Calculated properties

orthorhombic tridymite (SiO2) (C2221), +1% [010] uniaxial strain by PBE -> energy relative to the unstrained cell 0.217 meV/atom, uniaxial stress, positive in tension 0.749 GPa
Ti3ZrO8 (P-4m2), under biaxial strain of -1.2% in the (001) plane by PET-MAD-S 1.6+D3(BJ) (machine-learned potential) -> energy relative to the unstrained cell 3.025 meV/atom, mean in-plane stress, positive in tension -3.360 GPa
Pt2HfSi (P21/m) by PET-OMat-S (machine-learned potential) (remark: doubtful: it relaxed to a cell whose proportions differ from the given one's by over 8%) -> volume 17.4 Å³ per atom
KMgYN2 (P-4m2), at 3 GPa by PBEsol -> change in volume -6.754 %